Simulation summary

Formula & Case & Theory & Remark & Result \\
\hline
amorphous multicomponent oxide with In, Ga and Zn cations in a mole ratio of 1:1:2 & O atom (bonded to 1 Ga and 2 Zn; 2.59 Å from the defect) at interstitial H (charge -1; as H on metal; nearest metals Ga at 1.6 Å, Ga at 2.4 Å, In at 2.4 Å, Zn at 2.5 Å and Zn at 3.2 Å) & LAK on r2SCAN geometries & such values missed their lab check; a learned potential made the glass; usually not the lowest form at this charge & quadrupole coupling C_Q of ¹⁷O 3.50 MHz \\
a-InZnO (In:Zn = 1:3) & O atom (bonded to 3 In; to 4 In without the defect; 2.78 Å from the defect) at an O vacancy (charge +2; the missing O was bonded to 2 In and 2 Zn; nearest metals Zn at 1.8 Å, Zn at 2.4 Å, In at 2.6 Å, Zn at 2.6 Å and In at 2.7 Å) & LAK on r2SCAN geometries & such values missed their lab check; a learned potential made the glass & quadrupole coupling C_Q of ¹⁷O 3.34 MHz \\
a-InZnO (In:Zn = 1:1) & O atom (bonded to 4 In; 2.98 Å from the defect) at an O vacancy (charge 0; the missing O was bonded to 2 In and 1 Zn; nearest metals In at 1.7 Å, Zn at 1.7 Å, In at 1.8 Å, Zn at 3.4 Å and Zn at 3.5 Å) & LAK on r2SCAN geometries & such values missed their lab check; a learned potential made the glass & quadrupole coupling C_Q of ¹⁷O -0.54 MHz \\
amorphous In-Zn oxide (In:Zn = 2:1) & O atom (bonded to 2 In and 1 Zn; 3.68 Å from the defect) at interstitial H (charge +1; as a hydroxyl; nearest metals Zn at 2.4 Å, Zn at 2.5 Å, In at 2.6 Å, In at 2.7 Å and In at 2.9 Å) & LAK on r2SCAN geometries & such values missed their lab check; a learned potential made the glass & quadrupole coupling C_Q of ¹⁷O 4.32 MHz \\
amorphous InGaZnO4 & O atom (bonded to 1 In, 1 Ga and 2 Zn; 3.09 Å from the defect) at an O vacancy holding two H (charge +2; as one H on metal and a hydroxyl; the missing O was bonded to 3 In; nearest metals In at 2.0 Å, In at 2.1 Å, In at 2.3 Å, Zn at 3.1 Å and In at 3.2 Å) & r2SCAN meta-GGA & such values missed their lab check; a learned potential made the glass & quadrupole coupling C_Q of ¹⁷O 2.23 MHz; field-gradient asymmetry η 0.39 \\
amorphous In-Ga-Zn oxide (In:Ga:Zn = 1:2:1) & O atom (bonded to 2 Ga and 1 Zn at 1.84 to 1.94 Å) (the lower in coupling of 2 such), defect-free, quenched sample 4 & r2SCAN meta-GGA & such values missed their lab check; a learned potential made the glass & quadrupole coupling C_Q of ¹⁷O 3.16 MHz; field-gradient asymmetry η 0.52 \\
amorphous multicomponent oxide with In, Ga and Zn cations in a mole ratio of 4:2:3 & O atom (bonded to 2 In and 1 Ga at 1.83 to 2.14 Å), pristine structure from quench run 5 & r2SCAN with semicore states & such values missed their lab check; a learned potential made the glass & quadrupole coupling C_Q of ¹⁷O 3.78 MHz \\
amorphous multicomponent oxide with In, Ga and Zn cations in a mole ratio of 1:3:2 & O atom (bonded to 2 Ga and 1 Zn; 2.96 Å from the defect) at an O vacancy (charge 0; the missing O was bonded to 3 Ga; nearest metals Ga at 1.4 Å, Ga at 1.6 Å, Ga at 3.3 Å, Zn at 3.3 Å and Zn at 3.3 Å) & r2SCAN meta-GGA & such values missed their lab check; a learned potential made the glass & quadrupole coupling C_Q of ¹⁷O 5.36 MHz; field-gradient asymmetry η 0.52 \\
amorphous multicomponent oxide with In, Ga and Zn cations in a mole ratio of 2:3:1 & O atom (bonded to 3 In and 1 Zn; 2.81 Å from the defect) at an O vacancy holding two H (charge 0; as two H on metals; the missing O was bonded to 2 In, 1 Ga and 1 Zn; nearest metals In at 1.8 Å, Ga at 2.1 Å, Zn at 2.4 Å, In at 2.4 Å and In at 3.4 Å) & r2SCAN meta-GGA & such values missed their lab check; a learned potential made the glass; the sign means little, as η is near 1 & quadrupole coupling C_Q of ¹⁷O -3.04 MHz; field-gradient asymmetry η 0.96 \\
amorphous Ga2O3 & O atom (bonded to 3 Ga; 2.66 Å from the defect) at an O vacancy holding one H (charge +1; as H on metal; the missing O was bonded to 4 Ga; nearest metals Ga at 1.8 Å, Ga at 2.1 Å, Ga at 2.2 Å, Ga at 2.3 Å and Ga at 3.4 Å) & LAK on r2SCAN geometries & such values missed their lab check; a learned potential made the glass & quadrupole coupling C_Q of ¹⁷O 5.12 MHz \\
amorphous In-Ga-Zn oxide (In:Ga:Zn = 2:1:1) & O atom (bonded to 1 In, 1 Ga and 1 Zn; 2.47 Å from the defect) at an O vacancy holding one H (charge -1; as H on metal; the missing O was bonded to 2 Ga and 1 Zn; nearest metals Ga at 1.7 Å, Ga at 1.9 Å, Zn at 2.4 Å, Ga at 2.6 Å and Ga at 3.7 Å) & HSE06 on r2SCAN geometries & such values missed their lab check; a learned potential made the glass; the structure isn't a minimum in HSE06; metals trap two of the electrons, and in HSE06 such forms are almost never as stable as charge +1 & quadrupole coupling C_Q of ¹⁷O 5.33 MHz \\
amorphous multicomponent oxide with In, Ga and Zn cations in a mole ratio of 1:1:4 & O atom (bonded to 1 In, 1 Ga and 1 Zn; 3.04 Å from the defect) at an O vacancy (charge 0; the missing O was bonded to 1 In, 1 Ga and 1 Zn; nearest metals In at 1.1 Å, Zn at 1.8 Å, Ga at 2.9 Å, Zn at 3.1 Å and Zn at 3.3 Å) & r2SCAN meta-GGA & such values missed their lab check; a learned potential made the glass & quadrupole coupling C_Q of ¹⁷O 4.09 MHz; field-gradient asymmetry η 0.68 \\
a-InGaO (In:Ga = 2:1) & O atom (bonded to 3 In and 1 Ga; to 2 In and 1 Ga without the defect; 2.54 Å from the defect) at an O vacancy holding two H (charge 0; as two H on metals; the missing O was bonded to 3 In and 1 Ga; nearest metals Ga at 1.9 Å, In at 2.2 Å, In at 2.3 Å, In at 2.5 Å and In at 3.4 Å) & r2SCAN meta-GGA & such values missed their lab check; a learned potential made the glass & quadrupole coupling C_Q of ¹⁷O 2.89 MHz; field-gradient asymmetry η 0.42 \\
amorphous In-Ga-Zn oxide (In:Ga:Zn = 2:1:3) & O atom (bonded to 1 In and 3 Zn at 1.92 to 2.27 Å), defect-free, quenched sample 1 & LAK on r2SCAN geometries & such values missed their lab check; a learned potential made the glass & quadrupole coupling C_Q of ¹⁷O -1.51 MHz \\
amorphous multicomponent oxide with In, Ga and Zn cations in a mole ratio of 3:1:2 & O atom (bonded to 3 In and 1 Ga at 1.93 to 2.31 Å), pristine structure from quench run 5 & LAK on r2SCAN geometries & such values missed their lab check; a learned potential made the glass & quadrupole coupling C_Q of ¹⁷O -2.49 MHz \\
amorphous multicomponent oxide with In, Ga and Zn cations in a mole ratio of 5:1:6 & O atom (bonded to 2 In and 2 Zn; 3.08 Å from the defect) at interstitial H (charge +1; as a hydroxyl; nearest metals Zn at 2.4 Å, Zn at 2.6 Å, In at 2.7 Å, In at 2.9 Å and Zn at 3.0 Å) & r2SCAN meta-GGA & such values missed their lab check; a learned potential made the glass & quadrupole coupling C_Q of ¹⁷O -0.25 MHz; field-gradient asymmetry η 0.40 \\